Simulation summary

W3NbS4Te4 in Pm, +1.2% biaxial strain in the (010) plane; PBE+D3(BJ); volume: 22 Å³/atom
Ga3In3N4As2 in P3m1; SCAN (remark: doubtful: it includes the strain energy of another functional's geometry); formation energy: -0.1 eV per atom
ZrS2, nanosheet, +1.5% uniaxial strain along the shortest lattice vector, other dimensions fixed; PET-MAD-S 1.6 (machine-learned potential); energy difference ΔE with respect to the unstrained lattice: 2.017 meV/atom; uniaxial stress (tension positive): 1.094 N/m
GaAlPSb in Pmm2; rev-vdW-DF2; incompressibility: 62 GPa
cubic perovskite VCaO3; SCAN (remark: doubtful: it includes the strain energy of another functional's geometry); formation energy: -3.0 eV per atom
Ti2BiKO6 in P4/mmm; GW (G0W0@PBEsol); calculated minimum direct band gap: 3.672 eV [experiment: K0.5Bi0.5TiO3 (alloy, P4mm): optical gap 3.01 eV (ceramic, direct-gap Tauc plot, UV-visible Tauc plot)]
SnHfO2Se2 in Cmmm, external pressure of 16 GPa; PBEsol; a-axis lattice constant: 6.634 angstrom; unit-cell edge length b: 8.945 angstrom; cell length c: 3.217 angstrom; ρ_calc: 8.475 g cm⁻³; average nearest-neighbor distance: 2.198 angstrom; average Se-site bond length (3 nearest neighbors): 2.524 angstrom
AlLuSc2O6 in P-6m2, external pressure of 6 GPa; optB88-vdW; calculated energy gap: 3.4 eV
SiO2 in P6222; PBE; formation energy: -2.8 eV per atom [experiment: SiO2 (phase not stated): formation enthalpy -910.9 kJ/mol (298.15 K, solid)]
Zn2MgO3 in Cm, under uniaxial strain of +1.6% in the [100] direction; PET-OMat-S (machine-learned potential); volume: 12 Å³/atom
Ag5CuSn2 in Pm, +3% uniaxial strain along [100]; PBE; electronic DOS in a window of about ±0.2 eV centered on the Fermi energy: 0.308 states/eV per atom; energy difference ΔE with respect to the unstrained lattice: 3.167 meV/atom; axial stress under uniaxial loading (tensile positive): 1.571 GPa
B6N5P in R32, external pressure of 1 GPa; rev-vdW-DF2; ΔV/V_0: -2.982 %